Computed values

Formula	System	Method	Remark	Minimum energy thermochemically required for the reaction at 0 K [eV]
the gas-phase dissociative ionization e⁻ + MoO2(OH)2 → MoO2(OH)⁺ + OH + 2 e⁻	-	ωB97M-V//ωB97X-D3(BJ)	not checked against measurements	13.58
reaction Y(SH)3(g) + e⁻ → Y(SH)2⁺(g) + SH(g) + 2e⁻	-	r2SCAN-D4//ωB97X-D3(BJ)	not checked against measurements	10.18
gas-phase ion-pair formation e⁻ + MePO3H2 → CH3PO2OH⁺ (rearranged) + H⁻ + e⁻	parent molecule: methylphosphonic acid	PBE0-D3(BJ)//ωB97X-D3(BJ)	not checked against measurements	11.98
dissociative ionization channel e⁻ + InH3(AsH3)(g) → InH3⁺(g, loosely bound fragments) + AsH3(g) + 2 e⁻	-	r2SCAN-D4//ωB97X-D3(BJ)	not checked against measurements	9.83
gas-phase ion-pair formation e⁻ + Sb(OEt) → Sb⁻ + OEt⁺ (rearranged) + e⁻	-	B2GP-PLYP-D3(BJ)//ωB97X-D3(BJ)	not checked against measurements	7.84
reaction BCl3(OH2)(g) + e⁻ → BCl3⁺(g) + H2O(g) + 2e⁻	-	CCSD(T)//ωB97X-D3(BJ)	not checked against measurements	11.74
electron-impact dissociative attachment of AlFCl gas forming AlCl and F⁻	-	CCSD(T)//ωB97X-D3(BJ)	not checked against measurements	1.29
gas-phase EI fragmentation TaH2F3 + e⁻ → [TaH2F2]⁺ + F + 2e⁻	-	CCSD(T)//ωB97X-D3(BJ)	not checked against measurements	13.83